r2SCAN+rVV10//rev-vdW-DF2 run on CH3NCH(a) → CH3NC(a) + H(a) on the Ru(0001) facet (remark: not checked against measurements) finished: reaction energy (each species adsorbed separately) = -0.02 eV
r2SCAN+rVV10 run on wz-CoO(0001) with 5.7 bridging OH nm⁻², as a model of the native oxide on cobalt, reaction [C2H3O2]* + HfCl4 → Cl* + [C2H3O2]HfCl3* at a full inhibitor layer of acetic acid (bound by AcOH + OH* → C2H3O2* + H2O; 5.7 per nm²), less one molecule per cell,, 1.40 nm² surface unit cell (remark: not checked against measurements; other bonds change too) finished: reaction energy (from the separated reactants to the adsorbed products) = -1.95 eV
rev-vdW-DF2//r2SCAN+rVV10 run on bare copper(111), reaction Ru(dmbd)(CO)3 → Ru(dmbd)(CO)2* + CO* (Ru(dmbd)(CO)3 = tricarbonyl(2,3-dimethylbutadiene)ruthenium) at a full inhibitor layer of acetic acid (bound by AcOH → C2H3O2* + ½ H2; 6.7 per nm²), less one molecule per cell,, 1.48 nm² surface unit cell (remark: not checked against measurements; a product has no bond to the surface, and might desorb; a surface atom is drawn up, over an unknown barrier) finished: reaction energy (from the separated reactants to the adsorbed products) = 0.78 eV
r2SCAN+rVV10//rev-vdW-DF2 run on formation of MoNF* and HF* from MoNF2* and H* on the (001) facet of β-Mo2N terminated by both molybdenum and nitrogen (remark: this method puts whole depositions too far uphill) finished: reaction energy (each species adsorbed separately) = 1.55 eV
RPBE//rev-vdW-DF2 run on splitting of surface-bound BN into adsorbed boron and nitrogen atoms on Al-terminated RuAl(100) (remark: not checked against measurements) finished: reaction energy (each species adsorbed separately) = 1.24 eV
r2SCAN on r2SCAN+rVV10 geometries run on borophosphosilicate glass with three B and two P to 14 Si (modelled as Si28B6P4O75), reaction P-O + H2O → P-OH + H-O of one molecule with one P-O bond, at one 1.56 Å bond picked as typical, with the attacked P bonded to 4 O, and the leaving O to 1 P and 1 Si at an angle of 147° to the bond (remark: the same calculation in r2SCAN+rVV10 missed its lab check on reaction energies; the glass is a bond-switching model) finished: reaction energy (from the free gas and the empty glass, negative if favourable) = -0.35 eV
r2SCAN+rVV10//rev-vdW-DF2 run on elementary step Hf(NH)Cl* → Hf(NH)* + Cl* at the Hf/N-terminated (100) surface of HfN (remark: this method puts whole depositions too far uphill; the program warned about an electronic state) finished: reaction energy (each species adsorbed separately) = 0.88 eV
RPBE//rev-vdW-DF2 run on RhCl(CO)2(a) → Rh(CO)2(a) + Cl(a) on the Rh(111) facet (remark: this method puts whole depositions too far uphill) finished: reaction energy (each species adsorbed separately) = -0.09 eV